Computed values

Formula  Space group  Case  Theory  Remark  Result
Rb2MgHfS4  P2/c  (10-1) surface  band alignment in G0W0 (on r²SCAN's bands)  -  G₀W₀ ionization energy (IE) of the lowest-energy facet 5.61 eV; G0W0 electron affinity 1.92 eV
(001) Al4B6O15 surface  No. 4  -  band alignment in G0W0 (on r²SCAN's bands)  -  G₀W₀ ionization energy (IE) of the lowest-energy facet 11.21 eV; electron affinity χ of the lowest-energy surface from G_0W_0 2.70 eV
(110) Ba3Sn2(BO3)3Br surface  No. 20  -  band alignment in G0W0 (on r²SCAN's bands)  -  G₀W₀ ionization energy (IE) of the lowest-energy facet 6.73 eV; G0W0 electron affinity 2.07 eV
(11-20) Mg2ScAlO5 surface  No. 160  -  G₀W₀@r²SCAN, with the vacuum from r²SCAN  -  G₀W₀ ionization energy (IE) of the lowest-energy facet 7.31 eV; electron affinity χ of the lowest-energy surface from G_0W_0 0.73 eV
(100) Tl2ReTc3O16 surface  No. 2  -  band alignment in G0W0 (on r²SCAN's bands)  -  G₀W₀ ionization energy (IE) of the lowest-energy facet 9.65 eV; G0W0 electron affinity 5.73 eV
(100) Ba2(PO4)I surface  No. 14  -  band alignment in G0W0 (on r²SCAN's bands)  -  G₀W₀ ionization energy (IE) of the lowest-energy facet 9.11 eV; electron affinity χ of the lowest-energy surface from G_0W_0 2.25 eV
MgCO3  Pnma  (100) surface  band alignment in G0W0 (on r²SCAN's bands)  -  G₀W₀ ionization energy (IE) of the lowest-energy facet 9.55 eV; electron affinity χ of the lowest-energy surface from G_0W_0 0.94 eV
(211) Ba4Al6O12Te surface  No. 217  -  band alignment in G0W0 (on r²SCAN's bands)  from the mean of two faces 0.5 eV apart  G₀W₀ ionization energy (IE) of the lowest-energy facet 6.24 eV; G0W0 electron affinity 1.42 eV